First-principles data

## Fe<sub>2</sub>CoAlC (P4/mmm)
r2SCAN meta-GGA results
N(E) within ~0.2 eV of E<sub>F</sub>: 0.506 states/eV per atom
spin polarisation of the electronic states near the Fermi level: -36.43 %
maximum local spin moment: 2.114 μB

## Zn<sub>8</sub>Si (I4/mmm)
vdW-DF results
remark: doubtful: the k-mesh, or the interpolation on it, may be too coarse
N(E) within ~0.2 eV of E<sub>F</sub>: 0.270 states/eV per atom

## Ba2TaO4 (I4/mmm), -0.8% uniaxial strain along [001]
HSE06 hybrid DFT results
N(E) within ~0.2 eV of E<sub>F</sub>: 0.252 states/eV per atom
strain-induced change in total energy: 0.649 meV atom⁻¹
longitudinal stress in uniaxial tension (+) or compression (−): -1.370 GPa

## InAl2 (P-3m1), -2% biaxial strain in the (0001) plane
rSCAN results
N(E) within ~0.2 eV of E<sub>F</sub>: 0.396 states/eV per atom
⟨v<sub>F</sub>⟩: 13.25 10⁵ m/s

## ZrNbGe<sub>2</sub> (P-6m2), under an applied pressure of 5 GPa
OFR2 results
N(E) within ~0.2 eV of E<sub>F</sub>: 0.520 states/eV per atom
⟨v<sub>F</sub>⟩: 5.204 10⁵ m/s

## LaGe (Cmcm)
BEEF-vdW results
N(E) within ~0.2 eV of E<sub>F</sub>: 0.711 states/eV per atom

## MnPd2Al4 (R-3m)
GGA-PBEsol results
N(E) within ~0.2 eV of E<sub>F</sub>: 0.621 states/eV per atom
spin polarisation of the electronic states near the Fermi level: -65.38 %
maximum local spin moment: 1.970 μB
E<sub>MCA</sub> (positive: easy axis, negative: easy plane): -0.025 meV atom⁻¹
K<sub>MCA</sub> (> 0 for an easy axis): -0.275 MJ/m³
M<sub>orb</sub> for the most magnetic atomic species: 0.043 μB

## AgTeS<sub>2</sub> (Pmn2<sub>1</sub>), under an applied pressure of 2 GPa
TASK results
N(E) within ~0.2 eV of E<sub>F</sub>: 0.177 states/eV per atom

## Ga<sub>3</sub>AlNBi<sub>3</sub> (Pmm2)
DFT-LDA results
N(E) within ~0.2 eV of E<sub>F</sub>: 0.443 states/eV per atom

## LuAuSi (P-6m2)
GGA-PBEsol results
N(E) within ~0.2 eV of E<sub>F</sub>: 0.227 states/eV per atom

## Y<sub>3</sub>C<sub>2</sub> (R-3m), cell parameters taken from Y<sub>3</sub>O<sub>2</sub>
GGA-PBEsol results
N(E) within ~0.2 eV of E<sub>F</sub>: 0.565 states/eV per atom

## VCr<sub>7</sub> (I4/mmm), under an applied pressure of 2 GPa
r2SCAN meta-GGA results
N(E) within ~0.2 eV of E<sub>F</sub>: 0.535 states/eV per atom